DFT results

The (11-20) surface plane of Ca-Au-Ag-Zn compound CaAu$_2$AgZn$_2$ (P-3m1) (8.9 Å film) was studied in HSE12s (remark: doubtful: it includes the strain energy of another functional's geometry), where its surface energy per unit area equals 0.9 J/m².
The (11-20) surface plane of La$_2$ZnVO$_6$ (lanthanum zinc vanadium oxide) (R-3) (8.4 Å film) was studied in HSE06, where its surface energy per unit area equals 0.8 J/m².
Within r2SCAN+SOC, the (010) surface plane of Mg-La-Pt-Ag compound Mg$_4$La$_2$PtAg (Amm2) (8.8 Å film) (remark: doubtful: it includes the strain energy of another functional's geometry) is found to have a surface energy per unit area of 1.0 J/m².
The (100) surface of Al5P2As3 (C2) (8.8 Å film) was studied in r2SCAN+D4, where its surface energy per unit area equals 1.8 J/m².
The (001) surface plane of ScAgSe$_2$ (scandium silver selenide) (P2$_1$2$_1$2$_1$) (6.5 Å film) was studied in vdW-DF-cx (remark: doubtful: it includes the strain energy of another functional's geometry), where its surface energy per unit area equals 0.6 J/m².
Within r2SCAN, the (11-20) surface plane of Mg-Ir-Pt-Al compound Mg$_4$IrPtAl$_2$ (P-6m2) (6.5 Å film) is found to have a surface energy per unit area of 1.4 J/m².
The (100) surface plane of Pt-Ag-Cu compound PtAgCu$_2$ (I4/mmm) (4.0 Å film) was studied in r2SCAN, where its surface energy per unit area equals 1.4 J/m².
The (010) surface plane of CdHg$_2$Zn$_2$Se$_5$ (cadmium mercury zinc selenide) (Imm2) (8.3 Å film) was studied in PET-MAD-S 1.6 (machine-learned potential), where its surface energy per unit area equals 0.3 J/m².
Within PBEsol, the (001) surface plane of ReTe$_2$ (rhenium telluride) (Pa-3) (6.5 Å film) is found to have a surface energy per unit area of 0.3 J/m².
Within PBEsol+SOC, the (100) CeTeCl surface (P4/nmm) (6.6 Å film) is found to have a surface energy per unit area of 0.5 J/m².
The (11-20) surface plane of Ba-Mg-Ag-Ga compound BaMgAgGa (R3m) (9.4 Å film) was studied in PBEsol, where its surface energy per unit area equals 0.7 J/m².
The (0001) surface of Mg2RuSn (P63/mmc) (8.6 Å film) was studied in PBEsol, where its surface energy per unit area equals 1.0 J/m².
The (11-20) surface of Ba6IrPt (R-3) (11.4 Å film) was studied in r2SCAN+SOC (remark: doubtful: it includes the strain energy of another functional's geometry), where its surface energy per unit area equals 0.5 J/m².
the (100) CrCuSr$_2$O$_3$S surface (P4/nmm) (7.7 Å film) was studied in PET-OMat-S (machine-learned potential), where its surface energy per unit area equals 0.8 J/m².
The (001) surface plane of Pt-Ag compound Pt$_7$Ag$_5$ (C2/m) (13.7 Å film) was studied in LDA (remark: doubtful: it includes the strain energy of another functional's geometry), where its surface energy per unit area equals 1.9 J/m².
Within vdW-DF3-opt2, the (111) surface plane of Y$_2$Ni$_6$B (yttrium nickel boride) (Fm-3m) (8.9 Å film) (remark: doubtful: it includes the strain energy of another functional's geometry) is found to have a surface energy per unit area of 1.6 J/m².
Within MACE-MPA-0 (machine-learned potential), the (10-10) surface plane of V-Mo-Cr compound V$_3$Mo$_2$Cr$_4$ (P-3m1) (10.8 Å film) is found to have a surface energy per unit area of 3.1 J/m².
Within LDA, the (100) surface plane of Ni-Al compound NiAl$_2$ (I4/mmm) (4.0 Å film) (remark: doubtful: it includes the strain energy of another functional's geometry) is found to have a surface energy per unit area of 1.7 J/m².
Within PBEsol, the (100) Cd$_3$STe$_2$ surface (Imm2) (11.1 Å film) is found to have a surface energy per unit area of 0.3 J/m².
The (001) surface of MgSi2O5 (Cmcm) (9.6 Å film) was studied in HSE06, where its surface energy per unit area equals 0.8 J/m².
Within r2SCAN, the (010) ordered Hf$_{0.5}$Zr$_{0.5}$N surface (C2/m) (6.3 Å film) is found to have a surface energy per unit area of 2.6 J/m².
Within r2SCAN, the (100) ordered Cs$_{0.6}$Rb$_{0.4}$I surface (C2/m) (22.9 Å film) is found to have a surface energy per unit area of 0.2 J/m².
Within r2SCAN, the (100) AgCaAsO$_4$ surface (I-4) (13.9 Å film) (remark: doubtful: it includes the strain energy of another functional's geometry) is found to have a surface energy per unit area of 0.6 J/m².
Within r2SCAN, the (001) surface of Ag4Cu3 (C2/m) (15.1 Å film) is found to have a surface energy per unit area of 1.1 J/m².
Within WC, the (010) surface of GaAlAsSb (Pmm2) (6.3 Å film) (remark: doubtful: it includes the strain energy of another functional's geometry) is found to have a surface energy per unit area of 0.7 J/m².
Within PET-OMAD-S (machine-learned potential), the (110) surface plane of Ta-W-Cu compound Ta$_5$W$_4$Cu (P4/mmm) (9.1 Å film) is found to have a surface energy per unit area of 2.9 J/m².
The (0001) surface of hexagonal YH3O3 (P63/m) (8.7 Å film) was studied in MACE-MPA-0 (machine-learned potential), where its surface energy per unit area equals 0.6 J/m².
Within r2SCAN+SOC, the (010) surface plane of Ti$_5$Ge (titanium germanide) (Cmmm) (12.7 Å film) is found to have a surface energy per unit area of 2.2 J/m².
The (11-20) surface plane of Zr$_6$InC (zirconium indium carbide) (R-3) (4.3 Å film) was studied in PBEsol, where its surface energy per unit area equals 1.7 J/m².
The (100) surface plane of RbSnCl$_3$ (rubidium tin chloride) (P2$_1$/m) (5.5 Å film) was studied in MACE-MPA-0+D3(BJ) (machine-learned potential), where its surface energy per unit area equals 0.2 J/m².
Within PET-OMat-S (machine-learned potential), the (101) surface of Nb3IrPt2 (P4/mmm) (5.5 Å film) is found to have a surface energy per unit area of 2.2 J/m².
The (101) surface plane of La-Pt-Au compound La$_2$Pt$_2$Au (P4/mbm) (12.1 Å film) was studied in r2SCAN, where its surface energy per unit area equals 1.1 J/m².